Task: estimate the HISS result for NiAuCu2 (space group R3m).
Answer: volume 14 Å3/atom

Q: What does SevenNet-l3i5 (machine-learned potential) give for La7GaO12 (space group P1)?
A: The Debye temperature from elastic constants is 314.8 K.

Task: estimate the SevenNet-0 (machine-learned potential) result for ScHfNbO₆ (space group P3̄1c).
Answer: GH 69.98 GPa, Young's modulus E in the Hill approximation 182.1 GPa, elastic modulus C11 296.8 GPa, elastic modulus C12 142.6 GPa, elastic modulus C13 105.0 GPa and elastic modulus C33 161.0 GPa

Q: What does r2SCAN meta-GGA give for Ni₆In₂C (space group Fm3̄m)?
A: The calculated density is 9.277 g/cm³, the mean distance to the closest neighbouring atom is 2.066 Å, the lattice parameter a is 7.519 Å and the ⟨dNN⟩ (In site, 12-fold coordination) is 2.659 Å.

Q: What does MS2 give for SrMg₂CuGa (space group I4mm)?
A: The volume is 23 Å3/atom.

Q: What does AM05 give for NiNb (space group P2₁/m) (lattice fixed to that of NiHf)?
A: The DOS within ~0.2 eV of EF is 1.115 states/eV per atom and the average vF is 1.926 10⁵ m/s.

Q: What does DFT (PBEsol) give for TaNbTi₂C₂ (space group P3m1)?
A: The product of resistivity and electron mean free path along the c direction is 10.00 10⁻¹⁶ Ω m².

Experiment gives unstrained SrCl2 (Fm-3m) a band gap of 7.5 eV.
Task: estimate the HSE06@PBE result for fluorite-type strontium dichloride ((001) in-plane biaxial strain of -1.5%).
Answer: computed smallest direct gap 6.769 eV